{"compound": "rhombohedral rhodium palladium arsenide (RhPd3As8)", "space_group": "R-3, #148", "system": "(0001) surface plane, 10.4 Å thick film", "method": "HSE06", "remark": "doubtful: the cells may differ in a second way, such as a distortion that only some of them made, so their differences needn't come from the stated change", "density of states within about 0.2 eV of the Fermi energy [states/eV per atom]": 0.349}
{"compound": "tetragonal intermetallic Ti3Cu", "space_group": "P4/mmm, #123", "method": "HSE06", "remark": "doubtful: it includes the strain energy of another functional's geometry", "formation energy [eV per atom]": -0.03}
{"compound": "triclinic palladium platinum tin sulfide (PdPtSn2S8)", "space_group": "P-1, #2", "method": "rev-vdW-DF2", "Voigt–Reuss–Hill shear modulus [GPa]": 26.57, "Young's modulus (Voigt–Reuss–Hill average) [GPa]": 66.47, "energy of mixing ΔE_mix (reference states: PdSnS4 and PtSnS4, both in space group C2/m) [meV per atom]": 0.112, "νH": 0.251, "mh* (harmonic average over directions) [m0]": 0.509}
{"compound": "orthorhombic lanthanum gold aluminum germanide (La2Au3Al4Ge)", "space_group": "C222, #21", "system": "Ga dopant on an Al site (Ga_Al) (site 3 of 3), 1-in-12 replacement", "method": "r2SCAN", "a-axis lattice constant [Å]": 6.288, "cell parameter along the b axis [Å]": 6.316, "length of lattice vector c [Å]": 10.42, "average nearest-neighbor distance at the 5-coordinate dopant site [Å]": 2.619, "per-atom volume change ΔV/V0 [%]": 0.051}